At the rVV10 level, GaAl$_{2}$Te$_{3}$ (C2/m, #12) shows an electron effective mass of 0.18 electron masses.
At the TASK level, ZnHfO3 (R-3) shows an electron effective mass of 1.72 electron masses.
According to TASK, MgYNS (P4/mmm) has an electron effective mass of 0.34 electron masses.
According to TASK, Na$_{2}$InSbI$_{6}$ (R3, #146) has an electron effective mass of 0.68 electron masses.
At the optB88-vdW level, PtPbF6 (R-3) shows an electron effective mass of 1.32 electron masses.
According to DFT-HSE06, Cs2RhF5 (P4/mmm) (remark: doubtful) has an electron effective mass of 0.73 electron masses.
At the r2SCAN+D3(BJ) level, ScBrI$_{2}$ (C2/m, #12) (remark: doubtful) shows an electron effective mass of 1.05 electron masses.
At the DFT-PBEsol level, Cs$_{2}$PbZn$_{2}$O$_{4}$ (C2/m, #12) shows an electron effective mass of 0.85 electron masses.
According to DFT-r2SCAN, In$_{2}$Al$_{3}$GaP$_{6}$ (P1, #1) has an electron effective mass of 0.35 electron masses.
At the DFT-r2SCAN level, Hf$_{3}$Ge$_{3}$N$_{8}$ (R-3m, #166) shows an electron effective mass of 0.51 electron masses.
At the DFT-PBEsol level, LiAlI4 (I-4) (remark: doubtful) shows an electron effective mass of 0.81 electron masses.
According to rSCAN, Be$_{4}$SeO$_{3}$ (P-43m, #215) has an electron effective mass of 0.44 electron masses.